First-principles data

At the ωB97M-V//PBE0-D3(BJ) level, the gas-phase reaction CH3CH(CH3)NCH2 → CH3CHCH3 + CH2N (remark: not checked against measurements) shows a molar enthalpy of reaction at 298 K of 304.5 kJ/mol.

According to PBE0-D3(BJ)//ωB97X-D3(BJ), the metathesis reaction PtCl2(CO)2 + SiH(CH3)3 → PtHCl(CO)2 + SiCl(CH3)3 in the gas phase (remark: not checked against measurements) has an enthalpy change from reactants to products at 298 K of -89.9 kJ/mol.

According to PBE0-D3(BJ), the gas-phase reaction V(OMe)4 → VH(OMe)3 + HCHO (remark: not checked against measurements) has a reaction enthalpy change, ΔH_rxn (298 K) of 231.1 kJ/mol and a molar reaction entropy Δ_rS_m at 298 K and 1 bar of 173 J/(mol K).

At the ωB97M(2)//PBE0-D3(BJ) level, the gas-phase reaction Zr(MeCp)2Me(OMe) + H2O → Zr(MeCp)2(OH)(OMe) + CH4 (remark: not checked against measurements) shows a reaction enthalpy change, ΔH_rxn (298 K) of -145.8 kJ/mol.

At the CCSD(T)//PBE0-D3(BJ) level, the gas-phase reaction TiI4 + HF → TiFI3 + HI (remark: not checked against measurements) shows a reaction enthalpy change, ΔH_rxn (298 K) of -14.3 kJ/mol.

At the rev-vdW-DF2//PBE0-D3(BJ) level, the gas-phase reaction WO2Cl → WO2 + Cl shows a molar enthalpy of reaction at 298 K of 457.6 kJ/mol.

At the rev-vdW-DF2//PBE0-D3(BJ) level, the gas-phase reaction Al(CH3CH(CH2)CH3)3 → Al(CH3CH(CH2)CH3)2(CH3) + CH3CHCH2 (remark: not checked against measurements) shows a molar enthalpy of reaction at 298 K of 75.8 kJ/mol.

At the PBE0-D3(BJ)//ωB97X-D3(BJ) level, the gas-phase reaction of MoI4 with SiH4 giving the oxidative-addition product MoH(SiH3)I4 (remark: the same calculation in ωB97M-V missed its lab check on transition metals' reaction enthalpies; a species has a lower, rearranged form) shows an enthalpy change from reactants to products at 298 K of 130.7 kJ/mol.

According to r2SCAN-D4//ωB97X-D3(BJ), the insertion channel of the gas-phase SiCl2 + BCl3 reaction leading to BCl2SiCl3 has an enthalpy change from reactants to products at 298 K of -156.8 kJ/mol.

At the optB88-vdW//PBE0-D3(BJ) level, the gas-phase reaction Al(EtCp)I2 → Al(EtCp)I + I (remark: not checked against measurements) shows a molar enthalpy of reaction at 298 K of 289.2 kJ/mol.

According to PBE0-D3(BJ)//ωB97X-D3(BJ), the gas-phase reaction HN(CH3)2 + Si(O)(OSiH3)2 → Si(OH)(OSiH3)2(N(CH3)2) (second reactant: a molecular model of a silanone, which is an Si=O; surface modeled: silica) (remark: not checked against measurements) has an enthalpy change from reactants to products at 298 K of -261.5 kJ/mol.

At the CCSD(T)//ωB97X-D3(BJ) level, the gas-phase abstraction Si(CH3)3(N(CH3)2) + OH → Si(CH3)3(N(CH2)(CH3)) + H2O shows an enthalpy change from reactants to products at 298 K of -114.8 kJ/mol.